a-InGaZnO$_4$ (cooling rate 3 K/ps), O atom (bonded to 2 Ga and 2 Zn; 3.24 Å from the defect) at an O vacancy (charge 0; the missing O was bonded to 2 Ga and 1 Zn; nearest metals Zn at 1.4 Å, Ga at 1.6 Å, Ga at 2.6 Å, Ga at 3.2 Å and Zn at 3.5 Å) by LAK on r²SCAN geometries (remark: such values missed their lab check; a learned potential made the glass) -> ¹⁷O C_Q -2.53 MHz